Formula, Symmetry, System, Theory, Remark, Result
Pbcn Hf₀.₅Zr₀.₅O₂ (100) slab in vacuum (6 cation layers), -, "indexed with a = 4.9 Å, b = 5.7 Å, c = 5.2 Å, alternating Hf/Zr layers, coverage of 2 H₂O per 30 Å² surface cell on each side", r2SCAN+rVV10, not checked against measurements, "cation layer 1 effective coordination number (layers numbered from the surface, mean of top and bottom) 5.8; cation layer 2 effective coordination number (layers numbered from the surface, mean of top and bottom) 5.8; cation layer 3 effective coordination number (layers numbered from the surface, mean of top and bottom) 5.8"
the gas-phase dissociative electron attachment e⁻ + GeH2Me → GeH2 + CH3⁻, -, -, CCSD(T)//ωB97X-D3(BJ), not checked against measurements, "Eth (thermochemical, 0 K) 2.09 eV"
fluorinated monoclinic HfO₂(1̄11) surface at a F coverage of 18.3 nm⁻², -, "ligand transfer F* + Hacac → acac* + HF, which hands acac to a top Hf atom (originally bonded to 5 F and 3 O), 1.31 nm² surface cell", r2SCAN+rVV10, "the starting site has a lower form; the surface is metastable, as it has a lower form", "change in zero-point energy on adsorption, before reaction 0.08 eV; zero-point energy correction to the reaction energy, from separated reactants to separated products -0.05 eV"
Si–O bond-breaking reaction of the SiO₂ model cluster Si(OH)₂F-OSiH₃ with HF and AcOH in water, -, "associative mechanism, 3 additional explicit waters, preformed etchant complex at 1 mol/L", ωB97M-V/SMD//B3LYP-D4, this method missed its lab check, "G_rel of the product complex (25 °C, reference: infinitely separated reactants) 17.1 kJ mol⁻¹"
electron-impact ion-pair formation from gas-phase HfF₂(NH₂) giving HfF(NH₂)⁺ and F⁻, -, -, PBE0-D3(BJ)//ωB97X-D3(BJ), not checked against measurements, "Eth (thermochemical, 0 K) 10.29 eV"
titanium disilicide, Fddd, "freestanding 2.34-nm-thick (001)-oriented thin film, 11-atomic-layer slab, current in the [11̄0] direction at 300 K, axes chosen so that a < b < c", RPBE on rescaled r2SCAN geometries, not checked against measurements, ballistic conductance per unit width at E − EF = -0.2 eV 14.6 G₀/nm; ballistic conductance per unit width at E − EF = -0.1 eV 13.1 G₀/nm; ballistic conductance per unit width at E − EF = +0.1 eV 13.1 G₀/nm; ballistic conductance per unit width at E − EF = +0.2 eV 14.4 G₀/nm
reaction of the H₂F₃⁻ anion with Si(OH)F₂–OSiH₃ (model compound for SiO₂) that cleaves the Si–O linkage in water, -, "3 extra explicit H2O, [etchant] = 1 M, associative pathway", ωB97M-V/SMD//B3LYP-D4, "this method missed its lab check; in ωB97M-V/SMD it lies below a neighboring minimum, so is no barrier from that side", "ΔG(TS4) vs. separated reactants (H transfer, 25 °C) -27.9 kJ mol⁻¹"
"slab model of the monoclinic ZrO₂ (001) surface (P21/c, free-standing, 6 cation layers)", -, "double-sided HCl adsorption, 1 per side per 27 Å² cell", r2SCAN+rVV10, not checked against measurements; sensitive to the arrangement of H, "absolute vacuum-level difference between the two surfaces 0.04 eV; ionisation energy change ΔIE from the bare film (bulk band-edge reference, two-face average) 0.02 eV"
"hexafluoroacetylacetone (enol) adsorbed on Co(0001), with a full layer of H in fcc hollows", -, "coverage 1.19 per nm², intact", vdW-DF2, not checked against measurements, adsorbate binding energy Eb (more negative = stronger binding) -0.55 eV
beta-silicon nitride, -, "defect pair of a Ge-on-Si substitution and a C-on-N substitution, charge +1, on the N site with 3 Si at 1.73 Å, atom: N with 2 Si at 1.72 to 1.73 Å and 1 Ge at 1.82 Å, 1.8 Å from the defect", r2SCAN meta-GGA, -, net Bader charge on N in the ground state -2.08 e; change in N Bader charge relative to the perfect crystal 0.25 e
bare Cu(111), -, "reaction Ta(NMe2)5 → Ta(NMe2)4* + NMe2* (Ta(NMe2)5 = pentakis(dimethylamido)tantalum) at a full inhibitor layer of acetic acid (bound by AcOH → C2H3O2* + ½ H2; 6.7 per nm²), 1.48 nm² cell, gas at 10 Pa", transition-state theory on r2SCAN+rVV10, "not checked against measurements; a product has no bond to the surface, and might desorb; a surface atom is drawn up, over an unknown barrier; from a constrained structure, not a true saddle; the inhibitors move aside, over an unknown barrier; the product can fall back, so it assumes a further step that takes 1 s; with estimated vibrations", "log10 of the net rate per site in s⁻¹ at 150 °C, ignoring competing reactions -39.0; log10 of the net rate per site in s⁻¹ at 250 °C, ignoring competing reactions -34.5; log10 of the net rate per site in s⁻¹ at 350 °C, ignoring competing reactions -31.3"
substitutional Ga at a top-layer Al site of the Al-terminated Al₃Ta(110) surface, -, -, RPBE on rescaled rev-vdW-DF2 geometries, the same calculation in rev-vdW-DF2 missed its lab check on pure metals, "E_subst for Ga replacing Al, with μ(Ga) = E(GaH₃, gas) − (3/2)E(H₂, gas) and μ(Al) = E(solid Al) per atom -1.33 eV; seg. energy (ref. like site at depth 5.3 Å, negative favors this site) -0.41 eV"
the gas-phase dissociative electron attachment e⁻ + MoF3(NH2) → MoF3 + NH2⁻, -, -, CCSD(T)//ωB97X-D3(BJ), not checked against measurements, "Eth (thermochemical, 0 K) 2.15 eV"
surface reaction SiF₃_ads → SiF₂_ads + F_ads on single-crystal Rh(111), -, -, r2SCAN+rVV10//rev-vdW-DF2, the same calculation in rev-vdW-DF2 missed its lab check; the slab's lower magnetic state isn't used, activation energy (Ea) relative to the adsorbed reactant state 1.32 eV
"methylated a-SiO₂ representing SiOCH, with surface densities of 2.8 nm⁻² for Si-CH₃ and 1.4 nm⁻² for OH", -, "MoO2Cl2 adsorbed on a full inhibitor layer of bis(dimethylamino)dimethylsilane (bound by SiMe2(NMe2)2 + H* → SiC4H12N* + C2H7N; 0.7 per nm²), 1.45 nm² supercell", HSE06-D3(BJ)//r2SCAN+rVV10, not checked against measurements; one patch of a glass that a learned potential made; the slab may have a lower form, molecular adsorption energy (negative if bound) -0.68 eV
an isolated pair of neutral Ne and Co atoms, -, "lowest electronic state found, relative to the separate atoms", scalar-relativistic PBE0, not checked against measurements, interatomic potential energy U(r) at r = 1 Å 42.60 eV; interatomic potential energy U(r) at r = 1.1 Å 26.30 eV; interatomic potential energy U(r) at r = 1.2 Å 16.34 eV; interatomic potential energy U(r) at r = 1.3 Å 10.13 eV; interatomic potential energy U(r) at r = 1.4 Å 6.444 eV; interatomic potential energy U(r) at r = 1.5 Å 4.236 eV
a 5-layer stack of BN in Ab Bc Cb Ba Ab stacking, -, "sites lettered from the bottom, anions in capitals", r2SCAN+rVV10, -, "interlayer gap d between layers 1 and 2 from the bottom, measured between facing atomic planes 3.278 angstrom; interlayer gap d between layers 2 and 3 from the bottom, measured between facing atomic planes 3.272 angstrom; interlayer gap d between layers 3 and 4 from the bottom, measured between facing atomic planes 3.262 angstrom; interlayer gap d between layers 4 and 5 from the bottom, measured between facing atomic planes 3.288 angstrom"
CuAu-I ordered As₂GaIn, P4̄m2, "defect pair of a H interstitial and a Ga monovacancy, atomically ordered alloy, global-minimum geometry for each charge state q", DD-r2SCAN, not checked against measurements, (1-/2-) thermodynamic transition level above the valence band edge 0.34 eV; pressure coefficient of ε(-1/-2) − EV -10 meV/GPa; pressure coefficient of the depth of the (-1/-2) charge transition level below the conduction band edge 109 meV/GPa
InGaZnO₄ in a low-density amorphous state at 5.24 g/cm³, -, "O atom (bonded to 1 In, 1 Ga and 1 Zn; 2.56 Å from the defect) at interstitial H (charge -1; as a hydroxyl; nearest metals Ga at 2.6 Å, In at 2.7 Å, In at 2.7 Å, In at 2.9 Å and Zn at 3.0 Å)", r2SCAN meta-GGA, "such values missed their lab check; a learned potential made the glass; metals trap two of the electrons, and in HSE06 such forms are almost never as stable as charge +1; includes a lasting rearrangement of the glass", ¹⁷O C_Q 4.59 MHz; ηQ 0.66
"In-Ga-Zn oxide (amorphous, 5:1:6 metal atomic ratio)", -, "In atom (bonded to 4 O and 1 H; to 4 O without the defect; 2.03 Å from the defect) at interstitial H (charge -1; as H on metal; nearest metals Zn at 1.7 Å, In at 2.0 Å, In at 2.6 Å, Zn at 3.0 Å and Ga at 3.1 Å)", HSE06 on r2SCAN geometries, "such values missed their lab check, which had only other elements; a learned potential made the glass; usually not the lowest form at this charge", nuclear quadrupole interaction constant C_Q(¹¹⁵In) -414 MHz
"AlI* + * → Al* + I* on Mo(321), with * a surface site", -, -, rev-vdW-DF2, this method missed its lab check, activation energy (Ea) relative to the adsorbed reactant state 0.06 eV; transition-state energy referenced to the vapor-phase reactant -4.03 eV
amorphous Ru₅₀Zr₅₀ with one Zr atom replaced by Mo, -, site average, r2SCAN meta-GGA, not checked against measurements; a learned potential made the glass; only 1 site gave a value; sites were chosen for an easy hop of the host's atom, "binding energy with an adjacent zirconium vacancy, positive when binding is favorable -0.16 eV; migration barrier into a neighboring Zr vacancy 0.66 eV"
CaF2, Fm-3m, Ru on Ca's site, HSE06 hybrid DFT, this charge state isn't settled, "shortest Ru–F bond length, q = +4 1.90 angstrom; Ru off-site displacement, q = +4 0.02 angstrom; shortest Ru–F bond length, q = +3 1.98 angstrom; Ru off-site displacement, q = +3 0.00 angstrom; shortest Ru–F bond length, q = +2 2.04 angstrom; Ru off-site displacement, q = +2 0.01 angstrom"
interstitially incorporated Mg in amorphous In₂O₃, -, "+2 charge state, Fermi level at the middle of the gap, averaged over supercells using the most stable site in each", HSE06 on r2SCAN geometries, not checked against measurements; a learned potential made the glass, E_sol (ref. free Mg atom) -7.18 eV